Simulation summary

Task: estimate the r²SCAN+rVV10 on rescaled rev-vdW-DF2 geometries result for a layer of atomic O on the Ru/Si-terminated CsCl-type RuSi(110) surface (O at a coverage of 5.5 × 10¹⁸ atoms m⁻²) (remark: the same calculation in rev-vdW-DF2 missed its lab check on pure metals; the layer reconstructs the surface, and other reconstructions may be lower).
Answer: mean adsorption energy per O atom (O taken from gaseous H2O minus H2, negative if exothermic) -0.38 eV

Task: estimate the RPBE on rescaled rev-vdW-DF2 geometries result for a layer of atomic O on the Al-terminated θ-CuAl2(001) surface (O at a coverage of 9.6 × 10¹⁸ atoms m⁻²) (remark: the same calculation in rev-vdW-DF2 missed its lab check on pure metals; the layer reconstructs the surface, and other reconstructions may be lower).
Answer: mean adsorption energy per O atom (O taken from gaseous H2O minus H2, negative if exothermic) -1.66 eV

Q: What does r²SCAN+rVV10 on rescaled rev-vdW-DF2 geometries give for a layer of atomic O on the Si-terminated IrSi(011) surface (axes b < a < c, 5.1 O atoms/nm²) (remark: the same calculation in rev-vdW-DF2 missed its lab check on pure metals; the layer reconstructs the surface, and other reconstructions may be lower; metastable, as a structure with a displaced host atom lies lower)?
A: The mean adsorption energy per O atom (O taken from gaseous H2O minus H2, negative if exothermic) is -0.22 eV.

Task: estimate the RPBE on rescaled rev-vdW-DF2 geometries result for a layer of atomic O on the Al-terminated Al3Ta(110) surface (O at a coverage of 10.0 × 10¹⁸ atoms m⁻²) (remark: the same calculation in rev-vdW-DF2 missed its lab check on pure metals; metastable, as a structure with one of the layer's atoms under the surface lies lower).
Answer: mean adsorption energy per O atom (O taken from gaseous H2O minus H2, negative if exothermic) -1.19 eV

Task: estimate the BEEF-vdW on rescaled rev-vdW-DF2 geometries result for a layer of atomic O on the Al/Sc-terminated Al3Sc(111) surface (10.3 O atoms/nm²) (remark: the same calculation in rev-vdW-DF2 missed its lab check on pure metals; the layer reconstructs the surface, and other reconstructions may be lower).
Answer: mean adsorption energy per O atom (O taken from gaseous H2O minus H2, negative if exothermic) -2.21 eV

Q: What does RPBE on rescaled rev-vdW-DF2 geometries give for a layer of atomic O on the Al/Rh-terminated RhAl(110) surface (O at a coverage of 5.3 × 10¹⁸ atoms m⁻²) (remark: the same calculation in rev-vdW-DF2 missed its lab check on pure metals)?
A: The mean adsorption energy per O atom (O taken from gaseous H2O minus H2, negative if exothermic) is -0.37 eV.

Task: estimate the r²SCAN+rVV10 on rescaled rev-vdW-DF2 geometries result for a layer of atomic O on the Cu(111) surface (O at a coverage of 15.8 × 10¹⁸ atoms m⁻²) (remark: the same calculation in rev-vdW-DF2 missed its lab check on pure metals; magnetic, but relaxed without spin; metastable, as a structure with a displaced host atom lies over 1 eV lower).
Answer: mean adsorption energy per O atom (O taken from gaseous H2O minus H2, negative if exothermic) 2.29 eV